Relaxed structures from a DFT study of Ni on Ga's site in Ga3AlP4 (P-43m)

They can include metastable forms and reference structures, such as a clean host or a free molecule. Learned potentials proposed many of the starting structures, and made any amorphous part.

A periodic cell (Al6Ga17NiP24, charge -1, atomic moments summing to 1.5 μB), relaxed in r2SCAN with forces of up to 0.24 eV/Å left:
48
Lattice="-5.4595 -5.4595 5.4595 -5.4595 5.4595 5.4595 -5.4595 0 -10.9189" pbc="T T T"
P -6.816 -1.337 -9.545
Ga -8.167 0.045 -8.156
P -9.548 -1.354 -6.827
P -6.812 1.462 -6.835
Ga -8.173 -2.743 -5.479
Al -5.484 0.045 -5.481
Al -10.893 -5.421 -5.442
Al -10.928 -0.042 -5.414
Ga -8.198 2.716 -5.443
P -9.548 -4.019 -4.096
P -6.82 -1.353 -4.109
P -9.562 1.362 -4.084
P -12.187 -1.455 -3.996
Ni -10.906 -2.861 -2.74
Ga -13.606 -0.046 -2.744
Ga -8.234 -0.049 -2.715
Ga -2.727 0.008 -2.73
Ga -10.917 2.732 -2.73
Ga -5.462 2.728 -2.725
P -9.658 -1.452 -1.453
P -6.822 -4.084 -1.362
P -15.015 -1.357 -1.352
P -4.09 -1.363 -1.362
P -12.271 1.361 -1.377
P -6.842 1.352 -1.373
P -9.56 4.122 -1.372
Ga -8.231 -2.703 -0.042
Al -10.909 -0.038 -0.038
Al -5.461 0.01 0.002
Ga -8.199 2.737 -0.013
P -6.832 -1.366 1.349
P -9.556 1.353 1.35
P -9.55 -4.088 1.363
P -12.285 -1.358 1.371
P -4.092 1.373 1.364
P -6.824 4.093 1.363
Ga -5.452 -2.728 2.726
Ga -13.66 0.039 2.701
Ga -8.188 -0.001 2.731
Ga -10.919 2.732 2.717
Ga -5.455 2.729 2.743
P -6.822 -4.086 4.097
P -9.545 -1.366 4.113
P -6.818 1.349 4.113
Ga -8.145 -2.704 5.501
Al -10.915 0.011 5.46
Ga -8.176 2.737 5.471
P -9.534 1.356 6.832

A periodic cell (Al6Ga17NiP24, charge +1), relaxed in r2SCAN with forces of up to 0.15 eV/Å left:
48
Lattice="-5.4595 -5.4595 5.4595 -5.4595 5.4595 5.4595 -5.4595 0 -10.9189" pbc="T T T"
P -6.823 -1.332 -9.552
P -6.863 1.547 -6.834
P -9.582 4.111 -6.788
Ga -8.138 -2.726 -5.541
Al -5.464 0.069 -5.498
Al -10.901 -0.066 -5.426
Ga -8.26 2.743 -5.398
P -6.824 -1.348 -4.151
P -9.536 -3.924 -4.101
P -9.591 1.351 -4.078
P -4.107 1.372 -4.091
P -12.175 -1.517 -3.971
Ga -8.237 -0.067 -2.769
Ni -10.926 -2.931 -2.743
Ga -13.626 -0.068 -2.712
Ga -2.738 -0.013 -2.737
Ga -10.929 2.743 -2.737
Ga -5.485 2.718 -2.717
P -9.694 -1.514 -1.499
P -4.1 -1.383 -1.377
P -12.268 1.347 -1.401
P -6.877 1.325 -1.391
P -9.575 4.131 -1.383
Ga -8.217 -2.766 -0.032
Al -10.958 -0.064 -0.048
Al -5.478 -0.011 -0.023
Ga -8.212 2.721 -0.025
P -6.85 -1.376 1.329
P -9.565 1.319 1.319
P -12.318 -1.355 1.379
P -4.13 1.37 1.355
P -6.842 4.075 1.359
Ga -5.448 -2.738 2.7
Ga -13.665 0.05 2.734
Ga -8.197 -0.017 2.721
Ga -2.725 0.055 2.707
Ga -10.92 2.726 2.682
Ga -5.481 2.725 2.754
P -6.828 -4.082 4.076
P -9.55 -1.372 4.112
P -4.076 -1.354 4.07
P -6.829 1.317 4.124
P -12.271 1.373 4.085
Al -5.478 -5.395 5.478
Ga -8.185 -2.765 5.471
Al -10.924 -0.009 5.466
Ga -8.187 2.722 5.462
P -9.523 1.329 6.829

A periodic cell (Al6Ga17NiP24, charge +1, atomic moments summing to 1.4 μB), relaxed in r2SCAN with forces of up to 0.16 eV/Å left:
48
Lattice="-5.4595 -5.4595 5.4595 -5.4595 5.4595 5.4595 -5.4595 0 -10.9189" pbc="T T T"
P -6.821 -1.348 -9.548
P -6.79 1.505 -6.873
P -9.523 -1.348 -6.838
P -9.58 4.113 -6.79
Ga -8.157 -2.71 -5.487
Al -5.427 0.058 -5.492
Al -10.942 -5.402 -5.431
Al -10.901 -0.047 -5.44
Ga -8.217 2.755 -5.434
P -6.799 -1.345 -4.131
P -9.565 1.346 -4.087
P -9.589 -3.96 -4.039
P -12.242 -1.494 -4.035
Ga -8.199 -0.043 -2.758
Ni -10.916 -2.73 -2.728
Ga -13.636 -0.043 -2.704
Ga -2.727 -0.01 -2.731
Ga -10.918 2.739 -2.728
Ga -5.476 2.724 -2.72
P -6.799 -4.08 -1.361
P -9.604 -1.491 -1.412
P -4.086 -1.37 -1.361
P -12.271 1.349 -1.371
P -6.852 1.336 -1.374
P -9.551 4.112 -1.373
Ga -8.169 -2.751 0.016
Al -10.934 -0.044 -0.016
Al -5.464 -0.005 -0.006
Ga -8.189 2.724 -0.008
P -9.546 1.335 1.339
P -9.55 -4.083 1.378
P -12.309 -1.351 1.383
P -6.819 -1.366 1.361
P -4.114 1.377 1.359
P -6.827 4.086 1.365
Ga -5.435 -2.732 2.717
Ga -8.188 -0.013 2.73
Ga -2.707 0.056 2.703
Ga -10.895 2.73 2.708
Ga -13.659 0.053 2.751
Ga -5.477 2.725 2.751
P -6.82 -4.082 4.08
P -9.557 -1.368 4.099
P -6.825 1.332 4.123
Ga -8.203 -2.752 5.44
Al -10.912 -0.005 5.467
Ga -8.184 2.723 5.466
P -9.524 1.338 6.834

A periodic cell (Al6Ga17NiP24, charge +3), relaxed in r2SCAN:
48
Lattice="-5.4595 -5.4595 5.4595 -5.4595 5.4595 5.4595 -5.4595 0 -10.9189" pbc="T T T"
P -6.772 1.478 -6.917
Ga -8.177 -2.67 -5.473
Al -10.883 -0.014 -5.455
Al -5.408 0.037 -5.487
Ga -8.196 2.786 -5.448
P -6.808 -1.341 -4.118
P -9.548 1.363 -4.103
P -9.621 -3.966 -3.985
P -12.212 -1.481 -3.994
Ga -8.169 0.009 -2.778
Ni -10.924 -2.718 -2.719
Ga -13.655 0.001 -2.681
Ga -2.727 -0.019 -2.734
Ga -10.917 2.737 -2.73
Ga -5.461 2.721 -2.714
P -9.619 -1.48 -1.465
P -4.085 -1.37 -1.367
P -6.841 1.349 -1.365
P -12.288 1.369 -1.353
P -9.552 4.091 -1.364
P -15.029 -1.338 -1.336
Ga -8.163 -2.783 0.009
Al -10.953 -0.016 -0.007
Al -5.463 -0.017 -0.011
Al -0.052 0.037 0.028
Ga -8.179 2.715 0.01
P -9.539 1.332 1.343
P -9.553 -4.083 1.375
P -6.834 -1.367 1.35
P -12.294 -1.35 1.385
P -4.117 1.375 1.373
P -6.823 4.087 1.367
Ga -5.447 -2.741 2.708
Ga -8.186 -0.02 2.729
Ga -2.714 0.017 2.676
Ga -10.894 2.727 2.701
Ga -13.659 0.017 2.785
Ga -5.479 2.728 2.756
P -6.82 -4.081 4.082
P -9.541 -1.365 4.106
P -4.086 -1.352 4.079
P -6.829 1.333 4.114
P -12.255 1.375 4.084
Ga -8.207 -2.78 5.446
Ga -8.193 2.712 5.446
Al -10.911 -0.016 5.471
P -9.528 1.344 6.823
P -6.826 4.09 6.825

A periodic cell (Al6Ga17NiP24, charge -3), relaxed in r2SCAN with forces of up to 0.11 eV/Å left:
48
Lattice="-5.4595 -5.4595 5.4595 -5.4595 5.4595 5.4595 -5.4595 0 -10.9189" pbc="T T T"
Ga -8.125 0.029 -8.111
P -6.695 1.452 -6.934
P -9.539 -1.383 -6.812
Al -5.517 0.026 -5.507
Ga -8.122 2.638 -5.526
Ga -8.233 -2.823 -5.412
Al -10.942 -0.064 -5.407
P -6.832 -1.377 -4.109
P -9.54 1.346 -4.102
P -12.268 4.1 -4.098
P -9.659 -4.008 -4.001
P -12.159 -1.477 -4.007
Ga -13.572 -0.073 -2.796
Ni -10.907 -2.74 -2.739
Ga -8.244 -0.071 -2.685
Ga -2.721 0.012 -2.738
Ga -10.909 2.701 -2.738
P -9.656 -1.476 -1.471
P -14.985 -1.373 -1.365
P -4.094 -1.363 -1.369
P -12.276 1.343 -1.378
P -6.816 1.36 -1.378
P -9.55 4.102 -1.377
Ga -8.237 -2.673 -0.067
Al -10.874 -0.064 -0.07
Al -16.302 0.026 0.036
Al -5.448 0.017 0.011
Ga -8.188 2.732 -0.02
P -9.548 -4.101 1.342
P -12.276 -1.383 1.335
P -9.557 1.355 1.346
P -6.817 -1.368 1.361
P -4.059 1.359 1.366
P -6.809 4.095 1.355
Ga -13.691 0.029 2.634
Ga -10.913 -2.726 2.707
Ga -5.446 -2.73 2.739
Ga -8.177 0.014 2.723
Ga -10.932 2.723 2.713
Ga -5.423 2.728 2.73
P -6.811 -4.105 4.103
P -9.541 -1.365 4.085
P -12.297 1.357 4.077
P -6.798 1.36 4.098
Al -10.913 0.016 5.435
Ga -8.118 -2.672 5.508
Ga -8.171 2.733 5.461
P -9.543 1.36 6.82

A periodic cell (Al6Ga17NiP24, charge -2, atomic moments summing to 0.8 μB), relaxed in r2SCAN with forces of up to 0.22 eV/Å left:
48
Lattice="-5.4595 -5.4595 5.4595 -5.4595 5.4595 5.4595 -5.4595 0 -10.9189" pbc="T T T"
P -6.812 -1.339 -9.545
Ga -8.148 0.058 -8.136
P -6.756 1.482 -6.889
P -9.525 -1.362 -6.814
P -9.555 4.096 -6.808
Al -5.501 0.056 -5.497
Ga -8.179 2.669 -5.477
Al -10.873 -5.408 -5.428
Ga -8.195 -2.791 -5.443
Al -10.943 -0.069 -5.409
P -6.82 -1.36 -4.114
P -9.563 1.339 -4.083
P -9.618 -3.987 -4.04
P -12.218 -1.492 -4.039
Ga -13.594 -0.075 -2.768
Ni -10.907 -2.738 -2.73
Ga -5.466 -2.726 -2.741
Ga -8.239 -0.074 -2.692
Ga -2.729 0.011 -2.73
Ga -10.917 2.717 -2.73
Ga -5.48 2.735 -2.746
P -6.831 -4.083 -1.362
P -9.618 -1.48 -1.41
P -4.094 -1.361 -1.359
P -12.27 1.34 -1.377
P -6.837 1.354 -1.373
P -9.561 4.122 -1.375
Ga -8.204 -2.681 -0.011
Al -10.89 -0.062 -0.043
Al -5.46 0.017 0.013
Ga -8.2 2.742 -0.019
P -9.559 1.36 1.348
P -9.551 -4.089 1.361
P -12.306 -1.364 1.354
P -6.808 -1.359 1.382
P -4.085 1.375 1.362
P -6.822 4.097 1.362
Ga -5.435 -2.724 2.746
Ga -8.188 0.016 2.731
Ga -13.683 0.057 2.674
Ga -5.45 2.729 2.742
P -6.823 -4.09 4.097
P -9.568 -1.359 4.081
P -6.813 1.355 4.118
Ga -8.17 -2.684 5.47
Al -10.918 0.017 5.45
Ga -8.175 2.741 5.478
P -9.538 1.354 6.834

A periodic cell (Al6Ga17NiP24, charge +2, atomic moments summing to 0.7 μB), relaxed in r2SCAN with forces of up to 0.13 eV/Å left:
48
Lattice="-5.4595 -5.4595 5.4595 -5.4595 5.4595 5.4595 -5.4595 0 -10.9189" pbc="T T T"
P -6.81 1.505 -6.884
P -9.575 4.113 -6.79
Ga -8.161 -2.705 -5.499
Al -5.431 0.048 -5.493
Al -10.892 -0.04 -5.443
Ga -8.221 2.756 -5.432
P -6.817 -1.346 -4.136
P -9.571 1.359 -4.095
P -9.581 -3.959 -4.037
P -12.212 -1.481 -3.983
Ga -8.198 -0.022 -2.78
Ni -10.922 -2.786 -2.736
Ga -13.652 -0.023 -2.692
Ga -2.734 -0.014 -2.734
Ga -10.924 2.74 -2.732
Ga -5.474 2.716 -2.717
P -9.646 -1.478 -1.472
P -4.093 -1.375 -1.37
P -6.86 1.338 -1.376
P -12.279 1.359 -1.373
P -9.56 4.11 -1.374
Ga -8.186 -2.772 -0.01
Al -10.956 -0.036 -0.023
Al -5.469 -0.011 -0.016
Ga -8.193 2.72 -0.004
P -6.842 -1.368 1.341
P -9.55 1.327 1.334
P -9.559 -4.084 1.369
P -12.304 -1.357 1.377
P -1.367 -1.352 1.368
P -4.121 1.371 1.365
P -6.83 4.084 1.365
Ga -5.45 -2.737 2.707
Ga -8.192 -0.018 2.727
Ga -2.722 0.031 2.692
Ga -10.905 2.728 2.693
Ga -13.655 0.025 2.757
Ga -5.478 2.727 2.754
P -6.823 -4.082 4.082
P -9.549 -1.37 4.107
P -4.08 -1.356 4.08
P -6.829 1.328 4.12
P -12.265 1.375 4.083
Al -5.495 -5.416 5.482
Ga -8.199 -2.772 5.456
Al -10.919 -0.01 5.466
Ga -8.192 2.717 5.455
P -9.532 1.341 6.827

A periodic cell (Al12Ga35NiP48, charge -1, atomic moments summing to 1.6 μB), relaxed in r2SCAN:
96
Lattice="5.4595 10.9189 5.4595 5.4595 5.4595 -10.9189 -5.4595 10.9189 -5.4595" pbc="T T T"
Ga 2.729 10.923 -13.638
Ga -0.001 13.661 -13.647
P 4.099 12.27 -12.259
P 1.358 15.036 -12.291
P 4.086 17.749 -12.284
P 4.078 23.191 -12.284
Ga 2.685 19.137 -10.957
Ga 2.774 8.215 -10.873
Al 0.01 10.919 -10.918
Al 5.442 10.869 -10.875
Ga -2.726 13.651 -10.92
Ga 2.719 13.653 -10.928
Al -0.032 16.415 -10.947
Al 5.446 16.382 -10.922
Al 5.45 21.838 -10.916
P 1.377 12.279 -9.558
P 6.816 12.278 -9.554
P -1.363 15.021 -9.56
P 4.086 15.016 -9.556
P 1.355 17.749 -9.563
P 6.817 17.743 -9.558
P 4.083 20.471 -9.562
P 6.818 23.202 -9.553
P 4.177 9.477 -9.454
Ga 2.76 5.508 -8.156
Ni 5.486 8.063 -8.204
Ga 0.004 8.188 -8.185
Ga -2.726 10.917 -8.191
Ga 2.766 10.884 -8.209
Ga 8.14 10.872 -8.165
Ga 0.009 13.643 -8.204
Ga 5.456 13.645 -8.189
Ga 2.722 16.387 -8.195
Ga 8.191 16.387 -8.182
Ga 5.459 19.114 -8.187
Ga 2.729 21.844 -8.195
P 6.723 9.486 -6.894
P 4.106 6.918 -6.825
P 1.364 9.558 -6.824
P -1.345 12.28 -6.841
P 4.095 12.282 -6.822
P 1.362 15.015 -6.83
P 6.825 15.016 -6.824
P 4.097 17.742 -6.823
P 9.559 17.743 -6.814
P 1.364 20.477 -6.827
P 6.835 20.469 -6.814
P 4.099 23.201 -6.824
Al 0.001 5.455 -5.453
Ga -2.731 8.189 -5.456
Al 0.001 10.91 -5.464
Al 5.468 10.884 -5.486
Ga -2.717 13.627 -5.476
Ga 2.731 13.645 -5.466
Al -0.007 16.368 -5.457
Al 5.468 16.382 -5.454
Ga 2.73 19.107 -5.461
Ga 2.717 8.177 -5.449
Al -5.427 10.938 -5.447
Ga 8.197 13.656 -5.449
P 1.349 6.822 -4.08
P -1.363 9.551 -4.091
P 4.085 9.559 -4.089
P -4.086 12.327 -4.119
P 1.361 12.285 -4.098
P 6.816 12.28 -4.108
P -1.372 15.014 -4.096
P 4.095 15.015 -4.096
P 9.559 15.037 -4.089
P 1.359 17.741 -4.102
P 6.827 17.748 -4.094
P 4.096 20.474 -4.1
Ga -2.748 10.949 -2.762
Ga 0 2.726 -2.724
Ga 2.724 5.455 -2.727
Ga -0.011 8.178 -2.717
Ga 5.453 8.188 -2.731
Ga 2.727 10.918 -2.727
Ga -0.007 13.648 -2.731
Ga 5.466 13.649 -2.731
Ga 2.729 16.379 -2.731
Ga -0.008 19.098 -2.726
P 1.366 4.093 -1.364
P 4.093 6.824 -1.359
P 1.356 9.555 -1.361
P 4.095 12.286 -1.362
P 1.361 15.019 -1.364
P 6.83 15.023 -1.368
P 4.094 17.739 -1.36
P 1.363 20.467 -1.372
Ga 2.719 8.184 0.007
Al 5.458 10.915 0.002
Ga 2.727 13.649 0.002
P 4.09 9.555 1.367
P 6.822 12.283 1.358
P 4.089 15.014 1.367

A periodic cell (Al12Ga35NiP48, charge +1, atomic moments summing to 1.5 μB), relaxed in r2SCAN:
96
Lattice="5.4595 10.9189 5.4595 5.4595 5.4595 -10.9189 -5.4595 10.9189 -5.4595" pbc="T T T"
P 1.303 17.801 -14.952
Ga 0 13.653 -13.65
Ga 2.712 16.406 -13.646
P 4.104 12.271 -12.273
P 1.368 15.013 -12.286
P 4.082 23.195 -12.281
Al 5.449 5.486 -10.902
Ga 2.753 8.213 -10.9
Al 0.002 10.922 -10.914
Al 5.465 10.909 -10.893
Ga 2.734 13.655 -10.918
Al 0.008 16.405 -10.943
Ga 2.714 19.123 -10.935
P 6.822 12.29 -9.55
P -1.365 15.027 -9.564
P 4.094 15.022 -9.554
P 1.363 17.749 -9.559
P 4.088 20.478 -9.559
P 4.168 9.484 -9.475
P 1.375 12.277 -9.549
Ga 2.745 5.485 -8.202
Ga 0 8.198 -8.19
Ni 5.466 8.178 -8.181
Ga 2.752 10.915 -8.186
Ga 8.171 10.914 -8.192
Ga 0.002 13.664 -8.188
Ga 5.46 13.662 -8.188
Ga 2.73 16.39 -8.19
Ga 8.188 16.39 -8.188
Ga 5.461 19.118 -8.187
Ga 2.728 21.842 -8.191
P 4.149 6.88 -6.892
P 6.763 9.49 -6.893
P 1.364 9.565 -6.828
P -1.382 12.288 -6.818
P 4.099 12.29 -6.826
P 1.362 15.024 -6.823
P 6.825 15.024 -6.824
P 4.097 17.75 -6.825
P 9.553 17.755 -6.822
P 1.36 20.476 -6.827
P 6.833 20.484 -6.818
P 4.099 23.202 -6.826
Ga 2.736 2.738 -5.467
Al 0.003 5.468 -5.473
Ga -2.737 8.197 -5.456
Ga 2.748 8.213 -5.483
Al -0.005 10.934 -5.453
Al 5.46 10.906 -5.486
Ga 2.73 13.659 -5.461
Ga 8.185 13.653 -5.463
Al -0.001 16.393 -5.455
Al 5.462 16.39 -5.46
Ga 2.729 19.116 -5.462
Ga -2.75 13.672 -5.444
P 1.373 6.829 -4.111
P -1.372 9.563 -4.094
P 4.097 9.559 -4.098
P 1.367 12.293 -4.097
P 6.823 12.274 -4.113
P -1.369 15.018 -4.093
P 4.095 15.023 -4.098
P 9.551 15.015 -4.096
P 1.363 17.757 -4.09
P 6.827 17.758 -4.099
P 4.089 20.479 -4.09
Ga -0.002 2.737 -2.733
Ga -2.726 5.465 -2.73
Ga 2.736 5.474 -2.734
Ga 0.004 8.201 -2.728
Ga 5.46 8.193 -2.734
Ga 2.734 10.935 -2.732
Ga -0.003 13.653 -2.728
Ga 5.464 13.653 -2.745
Ga 2.728 16.388 -2.729
Ga -0.014 19.116 -2.726
Ga 2.719 21.846 -2.73
P 1.36 4.102 -1.368
P 4.093 6.832 -1.362
P 1.368 9.564 -1.369
P -1.366 12.288 -1.365
P 4.101 12.296 -1.365
P 1.365 15.017 -1.371
P 6.836 15.022 -1.377
P 4.093 17.756 -1.367
P 1.355 20.486 -1.355
Ga 2.73 8.2 -0.001
Al 0.001 10.928 0.002
Al 5.463 10.927 -0.003
Ga 2.73 13.659 -0.001
Al -0.002 16.378 -0.001
P 4.092 9.564 1.364
P 1.365 12.293 1.364
P 6.823 12.297 1.36
P 4.101 15.024 1.358
P 1.362 17.744 1.363

A periodic cell (Al12Ga35NiP48, charge -3), relaxed in r2SCAN:
96
Lattice="5.4595 10.9189 5.4595 5.4595 5.4595 -10.9189 -5.4595 10.9189 -5.4595" pbc="T T T"
P 1.26 17.835 -14.924
Ga 2.721 10.915 -13.635
Ga 0 13.662 -13.648
P 4.099 12.27 -12.273
P 1.36 15.033 -12.293
P 4.067 17.737 -12.292
Al -0.058 16.417 -10.972
Ga 2.663 19.166 -10.988
Al 0.01 10.914 -10.926
Al 5.404 10.853 -10.862
Ga 2.71 13.645 -10.938
Al 5.454 21.836 -10.913
Ga 2.799 8.245 -10.849
P 1.366 12.277 -9.559
P -1.363 15.012 -9.553
P 4.09 15.006 -9.562
P 1.358 17.739 -9.582
P 6.815 17.734 -9.558
P 4.085 20.464 -9.565
P 6.819 12.254 -9.55
P 4.211 9.444 -9.449
Ga 2.793 10.852 -8.264
Ga 0.033 8.174 -8.187
Ni 5.459 8.171 -8.188
Ga -2.713 10.901 -8.181
Ga -0.006 13.627 -8.2
Ga 5.459 13.625 -8.191
Ga 2.718 16.381 -8.206
Ga 8.198 16.386 -8.171
Ga 5.457 19.123 -8.192
Ga 2.735 21.839 -8.2
Ga 2.793 5.507 -8.114
Ga 8.132 10.853 -8.118
P 4.201 6.912 -6.914
P 6.711 9.447 -6.931
P 1.402 9.538 -6.834
P -1.349 12.266 -6.822
P 4.102 12.253 -6.831
P 1.363 15.004 -6.83
P 6.826 15.006 -6.822
P 4.099 17.734 -6.827
P 9.561 17.734 -6.797
P 1.362 20.464 -6.836
P 6.83 20.456 -6.817
P 4.093 23.202 -6.822
Ga 2.782 8.101 -5.514
Ga -2.717 8.187 -5.464
Al 0.017 10.878 -5.485
Al 5.513 10.853 -5.515
Ga 2.742 13.624 -5.478
Al -0.021 16.346 -5.454
Ga 2.731 19.1 -5.462
Ga 2.724 2.727 -5.449
Al -5.399 10.96 -5.403
Ga -2.782 13.561 -5.409
Ga 8.209 13.65 -5.441
Al 5.48 16.383 -5.446
P 1.362 6.807 -4.09
P -1.358 9.548 -4.097
P 4.095 9.539 -4.121
P 1.36 12.271 -4.109
P 6.813 12.276 -4.105
P -1.394 15.001 -4.094
P 4.097 15.005 -4.1
P 9.558 15.033 -4.089
P 1.358 17.725 -4.106
P 6.854 17.734 -4.091
P 4.107 20.458 -4.1
Ga 5.451 8.172 -2.752
Ga 2.733 10.893 -2.753
Ga -2.79 10.967 -2.806
Ga 0.003 2.714 -2.702
Ga 2.708 5.428 -2.72
Ga -0.009 8.165 -2.738
Ga -0.027 13.632 -2.74
Ga 5.464 13.637 -2.722
Ga 2.732 16.368 -2.727
Ga 0.008 19.098 -2.719
P 4.088 6.81 -1.364
P 1.359 9.545 -1.37
P 4.088 12.262 -1.366
P 1.354 15.003 -1.37
P 6.82 15.004 -1.364
P -1.362 17.74 -1.366
P 4.106 17.726 -1.364
P 1.365 20.471 -1.363
P 1.36 4.078 -1.335
Ga 2.712 8.165 0.01
Al -0.02 10.92 -0.019
Al 5.461 10.901 0.003
Ga 2.727 13.64 0.001
Al 5.464 16.354 0.015
P 4.089 9.544 1.368
P 6.823 12.265 1.37
P 4.087 14.999 1.377
P 1.366 17.744 1.36

A periodic cell (Al12Ga35NiP48, charge -2, atomic moments summing to 0.8 μB), relaxed in r2SCAN:
96
Lattice="5.4595 10.9189 5.4595 5.4595 5.4595 -10.9189 -5.4595 10.9189 -5.4595" pbc="T T T"
P 1.279 17.767 -14.945
Ga 0.002 13.658 -13.65
Ga 2.725 10.919 -13.644
P 1.368 15.022 -12.29
P 4.075 17.735 -12.283
P 4.088 23.187 -12.285
Al -0.029 16.413 -10.964
Ga 2.692 19.148 -10.952
Ga 2.77 8.234 -10.886
Al 5.411 10.865 -10.875
Ga 2.718 13.642 -10.93
Al 5.446 16.375 -10.928
Al 5.455 21.833 -10.913
P 1.36 12.277 -9.556
P -1.363 15.021 -9.559
P 4.089 15.007 -9.556
P 1.364 17.738 -9.567
P 6.82 17.736 -9.557
P 4.092 20.467 -9.554
P 4.147 9.475 -9.486
P 6.811 12.256 -9.546
Ga 2.793 5.506 -8.151
Ga 0.023 8.18 -8.19
Ni 5.492 8.22 -8.228
Ga 2.773 10.878 -8.242
Ga -0.009 13.636 -8.199
Ga 5.458 13.632 -8.186
Ga 2.717 16.376 -8.194
Ga 8.196 16.381 -8.176
Ga -0.006 19.092 -8.2
Ga 5.457 19.114 -8.19
Ga 2.733 21.839 -8.192
Ga 8.133 10.859 -8.135
P 4.209 6.909 -6.917
P 6.742 9.473 -6.86
P 1.391 9.546 -6.835
P -1.366 12.274 -6.817
P 4.102 12.261 -6.825
P 1.358 15.001 -6.822
P 6.825 15.008 -6.821
P 4.099 17.732 -6.823
P 9.56 17.738 -6.808
P 1.362 20.464 -6.83
P 6.823 20.465 -6.829
P 4.094 23.204 -6.821
Ga 2.727 2.731 -5.454
Al 0.012 5.447 -5.455
Ga 2.79 8.138 -5.513
Ga -2.72 8.188 -5.465
Al 0.009 10.888 -5.476
Al 5.5 10.879 -5.485
Ga 2.738 13.625 -5.469
Ga 2.728 19.097 -5.46
Al 5.464 21.833 -5.466
Al -5.418 10.935 -5.433
Ga -2.785 13.577 -5.412
Ga 8.2 13.643 -5.447
Al -0.022 16.346 -5.45
Al 5.474 16.379 -5.447
P 1.381 6.816 -4.104
P -1.355 9.545 -4.094
P 4.097 9.549 -4.105
P 1.359 12.272 -4.102
P 6.817 12.282 -4.094
P -1.396 14.994 -4.088
P 4.094 15.006 -4.098
P 9.558 15.02 -4.099
P 1.357 17.722 -4.104
P 6.846 17.741 -4.098
P 4.1 20.462 -4.099
Ga -2.763 10.945 -2.782
Ga 0.001 2.72 -2.713
Ga 2.717 5.438 -2.721
Ga 0.005 8.17 -2.74
Ga 2.734 10.903 -2.739
Ga -0.02 13.63 -2.732
Ga 5.47 13.648 -2.723
Ga 2.732 16.369 -2.726
Ga -0.001 19.088 -2.726
Ga 2.735 21.823 -2.726
P -1.356 6.811 -1.36
P 4.089 6.812 -1.357
P 1.362 9.546 -1.364
P 4.096 12.275 -1.363
P 1.356 15.004 -1.369
P 6.837 15.021 -1.371
P 4.105 17.732 -1.366
P 1.359 20.459 -1.374
P 1.358 4.082 -1.343
Ga 2.713 8.165 0.014
Al 5.46 10.905 0.003
Ga 2.73 13.645 0.001
P 4.09 9.543 1.367
P 6.822 12.274 1.366
P 4.095 15.009 1.37
P 1.366 17.746 1.357

A periodic cell (Al12Ga35NiP48, atomic moments summing to 2.1 μB), relaxed in r2SCAN:
96
Lattice="5.4595 10.9189 5.4595 5.4595 5.4595 -10.9189 -5.4595 10.9189 -5.4595" pbc="T T T"
P 1.322 17.8 -14.974
Ga 2.715 16.404 -13.655
Ga 0 13.658 -13.649
P 4.102 12.275 -12.272
P 1.366 15.023 -12.286
P 4.089 17.749 -12.277
P 4.09 23.2 -12.275
Al 5.463 5.479 -10.901
Ga 2.755 8.209 -10.895
Al 0.002 10.917 -10.915
Al 5.456 10.897 -10.892
Ga -2.728 13.647 -10.92
Ga 2.732 13.654 -10.919
Al -0.005 16.397 -10.937
Al 5.457 16.382 -10.918
Ga 2.711 19.126 -10.937
P 1.371 12.28 -9.553
P -1.37 15.024 -9.56
P 4.097 15.018 -9.552
P 1.364 17.748 -9.566
P 4.089 20.48 -9.558
P 6.818 23.206 -9.554
P 4.168 9.488 -9.476
Ga 2.743 5.485 -8.184
Ga 0.008 8.192 -8.19
Ni 5.469 8.161 -8.18
Ga 2.755 10.907 -8.196
Ga 8.171 10.911 -8.18
Ga 5.46 13.645 -8.189
Ga 0.002 13.658 -8.188
Ga 2.729 16.386 -8.194
Ga 8.19 16.386 -8.186
Ga 5.46 19.113 -8.188
Ga 2.728 21.84 -8.189
P 4.136 6.88 -6.867
P 6.766 9.5 -6.891
P 1.371 9.564 -6.829
P -1.37 12.285 -6.821
P 4.1 12.281 -6.82
P 1.368 15.024 -6.821
P 6.822 15.02 -6.828
P 4.098 17.743 -6.823
P 9.552 17.748 -6.813
P 1.362 20.473 -6.828
P 6.832 20.478 -6.819
P 4.102 23.204 -6.826
Ga 2.739 8.192 -5.472
Al 0.002 10.922 -5.458
Al 5.469 10.898 -5.482
Ga 2.731 13.647 -5.461
Ga 8.188 13.656 -5.46
Al 0 16.381 -5.452
Al 5.464 16.382 -5.458
Ga 2.73 19.11 -5.462
Ga -2.738 13.654 -5.448
P 1.364 6.826 -4.101
P -1.373 9.562 -4.097
P 4.096 9.559 -4.102
P 1.362 12.29 -4.093
P 6.825 12.279 -4.109
P -1.372 15.023 -4.089
P 4.093 15.02 -4.098
P 9.551 15.025 -4.093
P 1.365 17.752 -4.092
P 6.831 17.752 -4.102
P 4.094 20.473 -4.093
Ga -0.004 2.731 -2.722
Ga -2.728 5.463 -2.729
Ga 2.729 5.466 -2.724
Ga 0 8.197 -2.726
Ga 5.46 8.19 -2.738
Ga 2.735 10.925 -2.733
Ga -0.009 13.65 -2.728
Ga 5.462 13.649 -2.739
Ga 2.729 16.381 -2.728
Ga -0.008 19.112 -2.725
Ga 2.727 21.84 -2.733
P 1.362 4.099 -1.361
P 4.102 6.828 -1.362
P 1.369 9.564 -1.363
P 4.101 12.287 -1.362
P 1.364 15.013 -1.37
P 6.832 15.018 -1.37
P 4.101 17.747 -1.368
P 1.363 20.481 -1.357
Ga 2.73 8.188 0
Al 5.464 10.919 0.001
Ga 2.729 13.65 -0.001
Al 0.001 16.374 0
Al 5.461 16.376 -0.003
Ga 2.73 19.106 -0.001
P 1.364 6.823 1.363
P 4.091 9.561 1.364
P 1.363 12.287 1.363
P 6.818 12.291 1.366
P 4.096 15.015 1.364
